{"compound": "gaseous [(CuBr)2]⁻", "system": "doublet, rearranged, anion of: copper monobromide dimer", "method": "ωB97X-D3(BJ)", "least positive Hirshfeld partial charge among the copper atoms [e]": -0.22, "maximum Hirshfeld atomic charge q_max(Cu) [e]": 0.12, "least positive Hirshfeld partial charge among the bromine atoms [e]": -0.52, "maximum Hirshfeld atomic charge q_max(Br) [e]": -0.38, "minimum Hirshfeld spin population on any Cu atom": 0.07, "highest Hirshfeld atomic spin density on any Cu atom": 0.83}